an amorphous Ta0.6Y0.4O2.1 gate dielectric on 4H-SiC was studied in r2SCAN with hybrid band edges (remark: a learned potential made the glass; this method failed a lab check: barrier for electrons), where its CBM of the insulator relative to the semiconductor equals 0.068 eV.
Within dielectric-dependent PBE0, an amorphous Dy0.9Al0.1O1.09N0.27 gate dielectric on Si (remark: a learned potential made the glass; this method failed its lab check; 4f levels left out) is found to have a calculated band-gap energy of the gate insulator of 3.889 eV.
Within r2SCAN+rVV10, Cu(001) on BP(110) (zinc blende structure) (remark: this method failed its lab check) is found to have an interfacial cleavage energy of 2.48 J/m2, a work of adhesion Wad (at most 2γ_metal) of 2.48 J/m2 and a Young contact angle θY of 77 degrees.
cubic InAs(110) on top of orthorhombic LaYO3(001) was studied in r2SCAN+rVV10, where its work of separation (WoS) equals 1.32 J/m2 and its shortest interatomic distance across the interface equals 2.16 Å.
orthorhombic ThS2(001) contacted by C49 ZrSi2(021) was studied in r2SCAN+rVV10 with HSE06 band edges (remark: this method failed a lab check: a barrier's change between two metals on one substrate), where its electron injection barrier equals 0.06 eV and its hole injection barrier equals 1.58 eV.
an amorphous SiO0.8N0.8 gate dielectric on 4H-SiC was studied in r2SCAN with hybrid band edges (remark: a learned potential made the glass; this method failed a lab check: barrier for electrons), where its CBM of the insulator relative to the semiconductor equals 2.359 eV.
Within r2SCAN+rVV10, Pm-3m VRh3(100) on F-43m AlAs(100) is found to have a shortest interatomic distance across the interface of 2.47 Å and an interface dipole potential of -0.96 eV.
an amorphous Ga2Zn2O5 gate dielectric on 4H-SiC was studied in dielectric-dependent PBE0 (remark: a learned potential made the glass), where its calculated band-gap energy of the gate insulator equals 3.858 eV.